DFT results

| Compound | Space group | System | Functional | Remark | Result |
|---|---|---|---|---|---|
| ZrGe$_2$O$_6$ | C222, No. 21 | - | revPBE | doubtful | hole mass (harmonic mean over directions) 2.690 m_e |
| V$_2$ClF$_2$Br$_3$ | - | freestanding sheet | DFT-r2SCAN | doubtful | ionization energy 6.62 eV |